First-principles data

Within GGA-PBEsol, GaN (F4̄3m) (under uniaxial tension along [110], all other stress components relaxed) is found to have a true stress at 1% tensile strain of 2.72 GPa, a true stress at 2.5% tensile strain of 6.57 GPa, a true stress at 5% tensile strain of 12.3 GPa, a true stress at 7.5% tensile strain of 17.4 GPa, a true stress at 10% tensile strain of 21.6 GPa and a true stress at 12.5% tensile strain of 25.1 GPa.
Within RPBE, Rh (Fm3̄m) (under uniaxial tension along [211], all other stress components relaxed) is found to have a true stress at 1% tensile strain of 3.66 GPa, a true stress at 2.5% tensile strain of 8.62 GPa, a true stress at 5% tensile strain of 15.5 GPa and a true stress at 7.5% tensile strain of 20.6 GPa.
VC (Fm3̄m) (under uniaxial tension along [111], all other stress components relaxed) was studied in r²SCAN (remark: run without spin, though a magnetic state lies lower at the highest stress), where its true stress at 1% tensile strain equals 5.08 GPa, its true stress at 2.5% tensile strain equals 12.7 GPa, its true stress at 5% tensile strain equals 24.8 GPa and its true stress at 7.5% tensile strain equals 36.0 GPa.
Within RPBE, Rh₂Si (Pnma) (isostructural with Co₂Si, axes chosen so that b < a < c, pulled parallel to [100], only the axial stress nonzero) is found to have a true stress at 15% tensile strain of 9.25 GPa, a true stress at 17.5% tensile strain of 10.6 GPa, a true stress at 18.8% tensile strain of 11.0 GPa, a true stress at 20% tensile strain of 11.1 GPa, a true stress at 21.2% tensile strain of 10.7 GPa and a true stress at 22.5% tensile strain of 10.2 GPa.